Relaxed structures from a DFT study of O on Si's site at the quadruple Shockley stacking fault (4,4) on (0001) in SiC (P63mc); 4H polytype

They can include metastable forms, forms that only their symmetry keeps from distorting, and reference structures, such as a clean host or a free molecule. Many lattices were held, and may come from another functional. Learned potentials proposed many of the starting structures, and made any amorphous part.

A periodic cell with the fault and a point defect at one site (144 C, 1 O and 143 Si atoms), relaxed in r2SCAN:
288
Lattice="9.2277 -5.3276 0 0 10.6552 0 0 0 30.1986" pbc="T T T"
Si 4.614 -2.664 0.008
Si 7.69 -2.664 0.008
Si 0 0 0.008
Si 3.076 0 0.008
Si 6.152 0 0.007
Si 1.538 2.664 0.008
Si 4.614 2.664 0.008
Si 7.69 2.664 0.008
Si 0 5.328 0.008
Si 3.076 5.328 0.008
Si 6.152 5.328 0.008
Si 1.538 7.991 0.008
C 9.226 -5.326 1.9
C 4.612 -2.663 1.9
C 7.688 -2.663 1.901
C 3.074 0.001 1.9
C 6.15 0.001 1.9
C 9.226 0.001 1.901
C 1.537 2.665 1.9
C 4.612 2.665 1.9
C 7.688 2.665 1.9
C 3.074 5.329 1.9
C 6.15 5.329 1.9
C 1.536 7.992 1.9
Si 6.15 -3.55 2.526
Si 9.226 -3.55 2.526
Si 1.536 -0.887 2.526
Si 4.612 -0.887 2.526
Si 7.688 -0.887 2.526
Si 3.074 1.777 2.526
Si 6.15 1.777 2.526
Si 9.226 1.777 2.526
Si 1.536 4.441 2.526
Si 4.612 4.441 2.526
Si 7.688 4.441 2.526
Si 3.074 7.105 2.526
C 6.149 -3.549 4.412
C 9.224 -3.549 4.412
C 1.535 -0.885 4.412
C 4.611 -0.885 4.412
C 7.686 -0.885 4.412
C 3.073 1.778 4.412
C 6.149 1.778 4.412
C 9.224 1.779 4.412
C 1.534 4.442 4.412
C 4.611 4.442 4.412
C 7.686 4.442 4.412
C 3.073 7.106 4.412
Si 7.686 -4.437 5.044
Si 3.073 -1.773 5.044
Si 6.148 -1.773 5.045
Si 9.223 -1.772 5.045
Si 1.534 0.891 5.044
Si 4.61 0.891 5.044
Si 7.686 0.891 5.045
Si 3.072 3.555 5.044
Si 6.148 3.554 5.044
Si 9.224 3.555 5.044
Si 1.534 6.219 5.044
Si 4.61 6.218 5.044
C 7.684 -4.436 6.936
C 3.071 -1.77 6.936
C 6.146 -1.771 6.938
C 9.22 -1.77 6.938
C 1.532 0.893 6.937
C 4.608 0.892 6.937
C 7.684 0.893 6.938
C 3.07 3.556 6.937
C 6.146 3.555 6.936
C 9.223 3.556 6.937
C 1.533 6.22 6.936
C 4.609 6.219 6.937
Si 6.146 -3.548 7.563
Si 9.221 -3.547 7.562
Si 1.533 -0.883 7.562
Si 4.608 -0.883 7.564
Si 7.682 -0.882 7.567
Si 3.07 1.781 7.562
Si 6.146 1.78 7.564
Si 9.222 1.781 7.563
Si 1.531 4.445 7.562
Si 4.608 4.443 7.562
Si 7.683 4.444 7.561
Si 3.07 7.109 7.56
C 6.144 -3.547 9.45
C 9.218 -3.545 9.448
C 1.531 -0.881 9.449
C 3.068 1.782 9.449
C 9.22 1.782 9.45
C 1.528 4.446 9.448
C 4.606 4.444 9.449
C 7.68 4.443 9.446
C 3.069 7.112 9.446
C 4.606 -0.881 9.452
C 7.677 -0.88 9.457
C 6.143 1.781 9.452
Si 4.606 -2.658 10.077
Si 7.68 -2.658 10.079
Si 3.068 0.007 10.078
Si 6.137 0.01 10.087
Si 9.219 0.007 10.079
Si 1.528 2.67 10.074
Si 4.605 2.668 10.078
Si 7.682 2.669 10.077
Si 3.067 5.336 10.071
Si 6.143 5.332 10.077
Si 9.217 5.333 10.071
Si 1.531 7.998 10.077
C 4.606 -2.657 11.964
C 7.679 -2.656 11.966
C 3.066 0.007 11.968
C 6.129 0.014 11.988
C 9.216 0.006 11.967
C 1.529 2.67 11.959
C 4.604 2.671 11.968
C 7.681 2.668 11.964
C 3.067 5.34 11.954
C 6.143 5.332 11.965
C 9.213 5.331 11.954
C 1.531 7.998 11.964
Si 7.683 -4.434 12.591
Si 3.069 -1.772 12.593
Si 6.14 -1.768 12.596
Si 9.22 -1.77 12.591
Si 1.531 0.897 12.583
Si 4.58 0.908 12.609
Si 7.678 0.895 12.596
Si 3.066 3.555 12.583
Si 6.146 3.557 12.593
Si 9.22 3.558 12.59
Si 1.53 6.22 12.591
Si 4.606 6.221 12.59
C 1.407 0.803 14.421
C 3.085 3.71 14.421
C 7.683 -4.432 14.477
C 6.143 -1.761 14.481
C 9.219 -1.77 14.477
C 4.579 0.909 14.538
C 7.674 0.89 14.481
C 9.219 3.543 14.476
C 6.154 3.557 14.48
C 1.529 6.219 14.477
C 4.618 6.229 14.476
C 3.074 8.876 14.48
Si 6.151 -3.542 15.109
Si 4.599 -0.898 15.13
Si 7.685 -0.884 15.111
O 3.352 1.618 15.096
Si 0.009 1.79 15.112
Si 6.154 1.795 15.13
Si 9.219 1.773 15.109
Si 1.53 4.427 15.112
Si 4.626 4.446 15.11
Si 7.693 4.445 15.108
Si 3.074 7.099 15.108
Si 1.539 9.755 15.11
C 6.162 -3.554 17.001
C 4.623 -0.902 17.012
C 7.697 -0.891 17.004
C 0.008 1.775 16.997
C 6.169 1.776 17.012
C 1.544 4.434 16.997
C 4.631 4.444 16.996
C 7.698 4.437 17.001
C 0.007 7.097 17.001
C 3.083 7.098 17.001
C 1.543 9.751 16.996
C 3.123 1.749 17.073
Si 7.699 -4.443 17.623
Si 6.164 -1.785 17.63
Si 1.546 0.873 17.584
Si 4.652 0.867 17.634
Si 7.704 0.883 17.63
Si 0.009 3.547 17.626
Si 3.094 3.553 17.584
Si 6.162 3.553 17.63
Si 1.546 6.21 17.623
Si 4.623 6.215 17.624
Si 0.006 8.872 17.624
Si 3.081 8.871 17.63
C 7.7 -4.444 19.51
C 6.162 -1.782 19.516
C 1.554 0.884 19.492
C 4.631 0.879 19.52
C 7.701 0.883 19.516
C 0.009 3.547 19.511
C 3.088 3.541 19.492
C 6.162 3.549 19.514
C 1.547 6.21 19.51
C 4.624 6.212 19.511
C 0.009 8.873 19.511
C 3.084 8.873 19.514
Si 4.623 -2.669 20.14
Si 7.7 -2.669 20.14
Si 0.011 -0.004 20.13
Si 3.086 -0.005 20.134
Si 6.167 -0.008 20.146
Si 1.55 2.657 20.126
Si 4.624 2.659 20.134
Si 7.699 2.66 20.14
Si 0.01 5.322 20.14
Si 3.086 5.321 20.131
Si 6.162 5.325 20.139
Si 1.546 7.985 20.139
C 4.621 -2.668 22.026
C 7.698 -2.668 22.027
C 0.01 -0.003 22.02
C 3.083 -0.004 22.023
C 6.161 -0.005 22.03
C 1.547 2.659 22.018
C 4.621 2.66 22.023
C 7.698 2.661 22.027
C 0.008 5.323 22.027
C 3.084 5.321 22.021
C 6.16 5.325 22.026
C 1.545 7.987 22.026
Si 0.009 1.772 22.649
Si 3.083 1.772 22.649
Si 1.546 4.434 22.649
Si 6.159 -3.555 22.653
Si 1.546 -0.892 22.65
Si 4.621 -0.892 22.652
Si 7.698 -0.892 22.654
Si 6.159 1.773 22.652
Si 4.622 4.436 22.65
Si 7.698 4.437 22.65
Si 0.007 7.099 22.653
Si 3.083 7.098 22.65
C 6.157 -3.554 24.539
C 1.544 -0.891 24.537
C 4.619 -0.891 24.539
C 7.696 -0.891 24.54
C 0.007 1.773 24.537
C 3.081 1.773 24.537
C 6.157 1.774 24.539
C 1.544 4.436 24.537
C 4.619 4.437 24.538
C 7.696 4.438 24.538
C 0.005 7.101 24.539
C 3.081 7.1 24.537
Si 7.696 -4.442 25.17
Si 3.081 -1.779 25.169
Si 6.157 -1.778 25.171
Si 1.543 0.885 25.169
Si 4.619 0.886 25.17
Si 7.695 0.886 25.171
Si 0.006 3.549 25.17
Si 3.081 3.549 25.169
Si 6.157 3.55 25.17
Si 1.543 6.212 25.17
Si 4.619 6.213 25.17
Si 0.005 8.877 25.17
C 7.693 -4.441 27.062
C 3.078 -1.778 27.062
C 6.155 -1.777 27.063
C 1.541 0.887 27.062
C 4.616 0.887 27.063
C 7.692 0.887 27.063
C 0.003 3.55 27.063
C 3.079 3.55 27.062
C 6.155 3.551 27.062
C 1.541 6.214 27.062
C 4.617 6.214 27.063
C 0.003 8.878 27.063
Si 6.154 -3.553 27.688
Si 1.54 -0.889 27.688
Si 4.616 -0.889 27.688
Si 7.692 -0.889 27.688
Si 0.003 1.775 27.688
Si 3.078 1.775 27.688
Si 6.154 1.775 27.688
Si 1.54 4.438 27.688
Si 4.616 4.438 27.688
Si 7.693 4.439 27.688
Si 0.003 7.102 27.688
Si 3.078 7.102 27.688
C 6.153 -3.552 29.574
C 1.539 -0.888 29.574
C 4.614 -0.888 29.574
C 7.69 -0.888 29.574
C 0.001 1.776 29.574
C 3.076 1.776 29.574
C 6.152 1.776 29.574
C 1.539 4.439 29.574
C 4.615 4.44 29.574
C 7.69 4.44 29.574
C 0.001 7.103 29.574
C 3.077 7.103 29.574

A periodic cell with the fault and a point defect at one site (144 C, 1 O and 143 Si atoms), relaxed in r2SCAN:
288
Lattice="9.2277 -5.3276 0 0 10.6552 0 0 0 30.1986" pbc="T T T"
Si 4.614 -2.663 0.01
Si 7.69 -2.663 0.01
Si 0 0.001 0.01
Si 3.076 0.001 0.01
Si 6.152 0.001 0.01
Si 1.538 2.664 0.01
Si 4.614 2.664 0.01
Si 7.69 2.664 0.01
Si 0.001 5.328 0.01
Si 3.076 5.328 0.01
Si 6.152 5.328 0.01
Si 1.538 7.992 0.01
C 4.614 -2.663 1.902
C 7.69 -2.663 1.902
C 0 0.001 1.902
C 3.076 0.001 1.902
C 6.153 0.001 1.902
C 1.539 2.665 1.902
C 4.614 2.665 1.903
C 7.69 2.665 1.902
C 0.001 5.328 1.902
C 3.076 5.328 1.903
C 6.152 5.328 1.902
C 1.538 7.992 1.902
Si 6.152 -3.551 2.527
Si 1.538 -0.887 2.526
Si 4.615 -0.887 2.526
Si 7.69 -0.887 2.527
Si 0 1.777 2.527
Si 3.077 1.777 2.527
Si 6.153 1.777 2.527
Si 1.538 4.441 2.527
Si 4.615 4.441 2.527
Si 7.69 4.441 2.527
Si 0.001 7.104 2.527
Si 3.077 7.104 2.527
C 6.153 -3.551 4.413
C 1.538 -0.887 4.412
C 4.615 -0.887 4.412
C 7.69 -0.887 4.413
C 0 1.778 4.413
C 3.076 1.777 4.413
C 6.153 1.777 4.413
C 1.538 4.441 4.413
C 4.615 4.441 4.413
C 7.69 4.441 4.413
C 0 7.104 4.413
C 3.076 7.104 4.412
Si 7.691 -4.439 5.044
Si 3.076 -1.775 5.042
Si 6.153 -1.775 5.043
Si 1.538 0.889 5.043
Si 4.615 0.889 5.043
Si 7.69 0.889 5.044
Si 0 3.553 5.045
Si 3.076 3.554 5.044
Si 6.152 3.553 5.045
Si 1.538 6.217 5.044
Si 4.615 6.217 5.044
Si 0 8.88 5.043
C 7.691 -4.439 6.937
C 3.076 -1.774 6.933
C 6.154 -1.775 6.935
C 1.538 0.89 6.935
C 4.615 0.89 6.935
C 7.69 0.889 6.937
C 0 3.554 6.937
C 3.076 3.555 6.937
C 6.152 3.554 6.937
C 9.227 3.552 6.935
C 1.538 6.218 6.936
C 4.615 6.217 6.936
Si 6.153 -3.551 7.562
Si 1.537 -0.887 7.556
Si 4.616 -0.887 7.556
Si 7.69 -0.887 7.562
Si 0.001 1.778 7.561
Si 3.076 1.778 7.558
Si 6.152 1.778 7.561
Si 1.538 4.442 7.562
Si 4.615 4.442 7.562
Si 7.69 4.441 7.562
Si 0 7.104 7.562
Si 3.076 7.107 7.558
C 6.154 -3.551 9.449
C 4.617 -0.888 9.44
C 0.001 1.779 9.449
C 3.076 1.777 9.444
C 6.151 1.779 9.449
C 9.227 1.777 9.449
C 1.538 4.443 9.449
C 4.615 4.443 9.449
C 3.076 7.109 9.443
C 1.536 9.767 9.44
C 7.689 -0.886 9.45
C 7.691 4.442 9.451
Si 4.615 -2.662 10.073
Si 7.691 -2.662 10.078
Si 0.003 0.002 10.073
Si 3.076 -0.004 10.055
Si 6.15 0.002 10.073
Si 9.226 0.002 10.079
Si 1.54 2.667 10.073
Si 4.612 2.667 10.074
Si 7.69 2.666 10.078
Si 3.076 5.335 10.071
Si 6.154 5.33 10.079
Si 1.537 7.993 10.072
C 3.076 -0.014 11.931
C 4.617 -2.663 11.96
C 7.692 -2.661 11.966
C 0.008 0.003 11.965
C 6.144 0.003 11.965
C 9.222 0.002 11.969
C 1.542 2.665 11.962
C 4.61 2.665 11.962
C 7.688 2.666 11.966
C 3.076 5.342 11.952
C 6.158 5.329 11.969
C 1.535 7.992 11.96
Si 7.702 -4.437 12.594
Si 6.151 -1.774 12.59
Si 1.563 0.885 12.558
Si 4.589 0.884 12.558
Si 7.679 0.891 12.594
Si 0.004 3.552 12.594
Si 3.076 3.56 12.589
Si 6.149 3.552 12.594
Si 1.535 6.217 12.592
Si 4.618 6.217 12.593
Si 0.001 8.881 12.59
Si 3.076 8.87 12.583
C 1.662 0.84 14.446
C 4.491 0.839 14.446
C 3.076 3.748 14.419
C 7.745 -4.436 14.481
C 6.152 -1.769 14.477
C 7.635 0.891 14.481
C 0.007 3.555 14.48
C 6.145 3.555 14.48
C 1.515 6.228 14.48
C 4.638 6.228 14.48
C 3.076 8.846 14.473
C 0 8.886 14.477
O 3.075 1.465 14.888
Si 6.18 -3.545 15.112
Si 4.591 -0.922 15.119
Si 7.685 -0.887 15.113
Si 0.085 1.789 15.122
Si 6.068 1.789 15.122
Si 9.2 1.783 15.112
Si 1.533 4.446 15.119
Si 4.619 4.446 15.12
Si 7.695 4.44 15.113
Si 3.076 7.086 15.11
Si 1.561 9.733 15.119
C 6.16 -3.55 17.003
C 4.612 -0.895 17.005
C 7.691 -0.889 17.004
C 0.014 1.775 17.005
C 6.138 1.775 17.005
C 9.219 1.778 17.003
C 7.689 4.439 17.004
C 1.534 4.45 17.006
C 4.618 4.45 17.006
C 3.076 7.102 17.004
C 1.539 9.76 17.005
C 3.076 1.778 17.208
Si 7.696 -4.44 17.626
Si 6.155 -1.777 17.631
Si 1.535 0.879 17.638
Si 4.616 0.879 17.638
Si 7.684 0.888 17.626
Si 0.006 3.554 17.632
Si 3.076 3.564 17.61
Si 6.146 3.554 17.632
Si 9.224 3.551 17.631
Si 1.534 6.22 17.629
Si 4.618 6.22 17.629
Si 3.076 8.876 17.635
C 7.691 -4.44 19.515
C 6.154 -1.777 19.518
C 1.531 0.88 19.534
C 4.62 0.88 19.533
C 7.688 0.887 19.515
C 0.001 3.551 19.517
C 3.076 3.561 19.521
C 6.151 3.551 19.517
C 9.226 3.55 19.518
C 1.537 6.219 19.517
C 4.615 6.219 19.517
C 3.076 8.878 19.52
Si 4.615 -2.663 20.146
Si 7.692 -2.665 20.144
Si 1.541 2.664 20.142
Si 4.611 2.664 20.142
Si 7.688 2.662 20.144
Si 0 5.328 20.142
Si 3.076 5.334 20.145
Si 6.152 5.328 20.142
Si 1.537 7.992 20.146
Si 3.076 -0.002 20.15
Si 6.157 -0.004 20.151
Si 9.223 5.323 20.151
C 4.615 -2.663 22.033
C 7.691 -2.665 22.031
C 3.076 -0.001 22.036
C 6.154 -0.002 22.037
C 1.538 2.664 22.032
C 4.614 2.664 22.031
C 7.689 2.663 22.031
C 0 5.328 22.03
C 3.076 5.33 22.033
C 6.152 5.328 22.03
C 9.225 5.325 22.037
C 1.537 7.992 22.033
Si 6.152 -3.552 22.657
Si 1.537 -0.888 22.66
Si 4.615 -0.888 22.66
Si 7.692 -0.889 22.659
Si 0 1.775 22.658
Si 3.076 1.776 22.658
Si 6.151 1.775 22.658
Si 1.538 4.44 22.657
Si 4.613 4.44 22.657
Si 7.688 4.438 22.659
Si 0 7.103 22.658
Si 3.076 7.105 22.659
C 6.152 -3.552 24.544
C 1.538 -0.888 24.546
C 4.614 -0.888 24.546
C 7.691 -0.889 24.545
C 0 1.776 24.545
C 3.076 1.776 24.545
C 6.152 1.776 24.545
C 1.538 4.44 24.544
C 4.614 4.44 24.544
C 7.689 4.439 24.546
C 0 7.104 24.544
C 3.076 7.104 24.545
Si 7.69 -4.44 25.175
Si 3.076 -1.776 25.177
Si 6.153 -1.776 25.176
Si 1.538 0.888 25.176
Si 4.614 0.888 25.176
Si 7.69 0.888 25.175
Si 0.001 3.552 25.176
Si 3.076 3.552 25.175
Si 6.151 3.552 25.176
Si 1.538 6.216 25.175
Si 4.614 6.216 25.175
Si 0 8.879 25.176
C 7.69 -4.439 27.068
C 3.076 -1.775 27.069
C 6.153 -1.776 27.068
C 1.538 0.888 27.068
C 4.614 0.888 27.068
C 7.69 0.888 27.068
C 0.001 3.552 27.068
C 3.076 3.552 27.067
C 6.152 3.552 27.068
C 1.538 6.216 27.068
C 4.614 6.216 27.068
C 0 8.88 27.068
Si 6.152 -3.551 27.692
Si 1.538 -0.888 27.692
Si 4.614 -0.888 27.692
Si 7.69 -0.888 27.692
Si 0 1.776 27.692
Si 3.076 1.776 27.692
Si 6.152 1.776 27.692
Si 1.538 4.44 27.692
Si 4.614 4.44 27.692
Si 7.69 4.44 27.692
Si 0 7.104 27.692
Si 3.076 7.104 27.692
C 6.152 -3.551 29.578
C 1.538 -0.887 29.578
C 4.614 -0.887 29.578
C 7.69 -0.887 29.578
C 0 1.776 29.578
C 3.076 1.776 29.578
C 6.152 1.776 29.578
C 1.539 4.44 29.578
C 4.614 4.44 29.578
C 7.69 4.44 29.578
C 0.001 7.104 29.578
C 3.076 7.104 29.578

A periodic cell with the fault and a point defect at one site (144 C, 1 O and 143 Si atoms), relaxed in r2SCAN:
288
Lattice="9.2277 -5.3276 0 0 10.6552 0 0 0 30.1986" pbc="T T T"
Si 7.689 -2.665 0.006
Si 3.075 -0.001 0.006
Si 6.151 -0.001 0.006
Si 9.227 -0.001 0.006
Si 1.537 2.663 0.006
Si 4.613 2.663 0.006
Si 7.689 2.663 0.006
Si 3.075 5.326 0.006
Si 6.151 5.326 0.006
Si 9.227 5.326 0.006
Si 1.537 7.99 0.006
Si 4.613 7.99 0.006
C 7.684 -2.663 1.899
C 3.071 0.001 1.899
C 6.146 0.001 1.899
C 9.222 0.001 1.899
C 1.533 2.665 1.899
C 4.608 2.665 1.899
C 7.684 2.665 1.899
C 3.07 5.329 1.899
C 6.146 5.329 1.899
C 9.222 5.329 1.899
C 1.532 7.993 1.899
C 4.608 7.993 1.899
Si 9.222 -3.55 2.525
Si 4.608 -0.886 2.525
Si 7.683 -0.886 2.525
Si 3.07 1.777 2.525
Si 6.146 1.777 2.525
Si 9.221 1.777 2.525
Si 1.531 4.441 2.525
Si 4.607 4.441 2.525
Si 7.683 4.441 2.525
Si 3.07 7.105 2.525
Si 6.145 7.105 2.525
Si 1.532 9.769 2.525
C 9.217 -3.547 4.412
C 4.603 -0.884 4.412
C 7.678 -0.884 4.412
C 3.065 1.78 4.412
C 6.141 1.779 4.412
C 9.216 1.78 4.412
C 1.526 4.443 4.412
C 4.603 4.443 4.411
C 7.679 4.443 4.411
C 3.065 7.108 4.412
C 6.141 7.108 4.412
C 1.527 9.772 4.411
Si 6.14 -1.771 5.046
Si 9.214 -1.77 5.046
Si 1.526 0.893 5.044
Si 4.602 0.892 5.045
Si 7.678 0.892 5.046
Si 3.064 3.556 5.044
Si 6.14 3.555 5.044
Si 9.217 3.556 5.044
Si 1.526 6.22 5.044
Si 4.602 6.219 5.044
Si 7.678 6.22 5.044
Si 3.065 8.884 5.044
C 3.061 -1.767 6.936
C 6.135 -1.769 6.94
C 9.208 -1.767 6.94
C 1.521 0.896 6.937
C 4.598 0.895 6.938
C 7.673 0.895 6.94
C 3.059 3.558 6.937
C 6.135 3.556 6.936
C 9.212 3.559 6.937
C 1.522 6.223 6.936
C 4.598 6.221 6.937
C 7.673 6.222 6.936
Si 9.209 -3.544 7.562
Si 1.522 -0.88 7.563
Si 4.597 -0.88 7.567
Si 7.668 -0.878 7.571
Si 3.059 1.783 7.564
Si 6.134 1.782 7.567
Si 9.212 1.783 7.563
Si 1.519 4.448 7.562
Si 4.597 4.445 7.563
Si 7.672 4.445 7.56
Si 3.06 7.112 7.56
Si 6.135 7.11 7.563
C 9.204 -3.541 9.447
C 7.666 4.446 9.445
C 1.514 4.451 9.447
C 3.056 7.116 9.445
C 1.519 -0.876 9.451
C 4.592 -0.877 9.456
C 7.66 -0.873 9.464
C 3.054 1.785 9.452
C 6.129 1.785 9.457
C 9.208 1.786 9.45
C 4.592 4.446 9.451
C 6.131 7.111 9.45
Si 7.666 -2.653 10.08
Si 3.056 0.013 10.084
Si 6.117 0.017 10.101
Si 9.205 0.011 10.08
Si 1.514 2.675 10.074
Si 4.59 2.671 10.085
Si 7.669 2.672 10.078
Si 3.053 5.341 10.068
Si 6.13 5.335 10.077
Si 9.203 5.337 10.068
Si 1.519 8.003 10.077
Si 4.593 8.001 10.078
C 3.051 5.349 11.949
C 9.194 5.335 11.949
C 4.593 -2.652 11.964
C 7.663 -2.65 11.967
C 3.049 0.014 11.977
C 6.101 0.027 12.012
C 9.201 0.012 11.967
C 1.512 2.676 11.956
C 4.587 2.676 11.977
C 7.667 2.672 11.964
C 6.128 5.334 11.964
C 1.518 8.004 11.964
Si 6.125 -1.763 12.601
Si 9.205 -1.765 12.589
Si 1.512 0.903 12.583
Si 7.663 0.9 12.601
Si 3.047 3.563 12.583
Si 6.132 3.559 12.595
Si 9.206 3.562 12.588
Si 1.516 6.227 12.589
Si 4.592 6.225 12.588
Si 7.666 6.225 12.589
Si 3.057 8.889 12.595
Si 4.543 0.926 12.654
C 1.355 0.791 14.406
C 3.065 3.753 14.407
C 6.135 -1.762 14.486
C 9.206 -1.766 14.473
C 7.668 0.891 14.486
C 9.206 3.542 14.474
C 6.147 3.555 14.482
C 1.516 6.229 14.474
C 4.61 6.234 14.473
C 7.664 6.224 14.475
C 3.068 8.878 14.481
C 4.58 0.905 14.615
Si 6.141 -3.542 15.109
Si 9.218 -3.537 15.102
Si 4.596 -0.907 15.146
Si 7.677 -0.884 15.112
Si 6.158 1.796 15.146
Si 9.212 1.776 15.109
Si 1.517 4.437 15.102
Si 4.617 4.448 15.101
Si 7.686 4.447 15.105
Si 3.065 7.099 15.105
Si 1.529 9.755 15.101
O 3.345 1.618 15.32
C 3.181 1.712 16.929
C 6.169 -3.563 17
C 4.633 -0.921 17.024
C 7.702 -0.897 17.005
C 0.021 1.769 16.99
C 6.187 1.772 17.024
C 1.552 4.422 16.99
C 4.64 4.438 16.988
C 7.706 4.432 16.998
C 0.016 7.09 17.001
C 3.088 7.089 16.998
C 1.55 9.741 16.988
Si 7.71 -4.449 17.619
Si 6.173 -1.797 17.634
Si 4.678 0.848 17.641
Si 1.57 0.864 17.557
Si 7.717 0.876 17.634
Si 0.017 3.54 17.621
Si 3.11 3.532 17.557
Si 6.171 3.549 17.63
Si 1.554 6.199 17.619
Si 4.63 6.207 17.62
Si 0.013 8.866 17.62
Si 3.086 8.86 17.63
C 7.711 -4.449 19.506
C 6.171 -1.791 19.517
C 1.574 0.881 19.467
C 4.638 0.872 19.516
C 7.71 0.876 19.518
C 0.018 3.539 19.507
C 3.098 3.521 19.467
C 6.17 3.545 19.513
C 1.555 6.199 19.506
C 4.632 6.203 19.506
C 0.018 8.867 19.506
C 3.09 8.863 19.513
Si 7.71 -2.676 20.138
Si 0.026 -0.008 20.118
Si 3.095 -0.014 20.128
Si 6.175 -0.016 20.144
Si 1.56 2.649 20.115
Si 4.633 2.651 20.128
Si 7.708 2.654 20.138
Si 0.019 5.313 20.138
Si 3.094 5.306 20.118
Si 6.171 5.319 20.136
Si 1.553 7.976 20.136
Si 4.63 7.977 20.138
C 7.706 -2.674 22.024
C 0.021 -0.007 22.01
C 3.09 -0.01 22.017
C 6.167 -0.01 22.028
C 1.555 2.652 22.009
C 4.628 2.654 22.017
C 7.705 2.655 22.024
C 0.015 5.316 22.024
C 3.091 5.311 22.01
C 6.168 5.32 22.022
C 1.551 7.979 22.022
C 4.627 7.98 22.023
Si 4.626 -0.898 22.649
Si 0.017 1.767 22.643
Si 3.09 1.766 22.644
Si 6.165 1.768 22.649
Si 1.553 4.427 22.643
Si 4.629 4.43 22.645
Si 7.707 4.433 22.644
Si 3.089 7.089 22.644
Si 1.553 9.757 22.645
Si 6.166 -3.56 22.65
Si 7.705 -0.898 22.652
Si 0.013 7.093 22.65
C 4.623 -0.895 24.535
C 7.7 -0.896 24.537
C 0.012 1.768 24.532
C 3.086 1.768 24.532
C 6.161 1.769 24.535
C 1.549 4.431 24.532
C 4.624 4.432 24.533
C 7.702 4.434 24.532
C 0.009 7.096 24.536
C 3.085 7.093 24.532
C 6.162 7.096 24.536
C 1.548 9.759 24.533
Si 7.7 -4.446 25.166
Si 6.161 -1.783 25.168
Si 1.548 0.881 25.166
Si 4.622 0.881 25.166
Si 7.698 0.881 25.168
Si 0.01 3.544 25.166
Si 3.086 3.544 25.166
Si 6.162 3.546 25.165
Si 1.547 6.207 25.166
Si 4.623 6.208 25.166
Si 0.01 8.873 25.167
Si 3.085 8.871 25.165
C 7.695 -4.444 27.059
C 6.156 -1.78 27.06
C 1.543 0.883 27.059
C 4.618 0.884 27.059
C 7.694 0.884 27.06
C 0.005 3.547 27.06
C 3.081 3.547 27.059
C 6.157 3.548 27.059
C 1.543 6.21 27.059
C 4.618 6.211 27.059
C 0.005 8.875 27.06
C 3.08 8.874 27.059
Si 4.617 -0.892 27.685
Si 7.694 -0.892 27.685
Si 0.004 1.772 27.685
Si 3.08 1.772 27.685
Si 6.156 1.772 27.685
Si 1.542 4.435 27.685
Si 4.618 4.436 27.685
Si 7.694 4.436 27.685
Si 0.004 7.099 27.685
Si 3.08 7.099 27.685
Si 6.156 7.099 27.685
Si 1.542 9.763 27.685
C 4.613 -0.89 29.572
C 7.69 -0.89 29.572
C 0 1.774 29.572
C 3.076 1.774 29.572
C 6.152 1.774 29.572
C 1.538 4.438 29.572
C 4.614 4.438 29.572
C 7.69 4.438 29.572
C 0 7.102 29.572
C 3.076 7.102 29.572
C 6.152 7.102 29.572
C 1.538 9.766 29.572
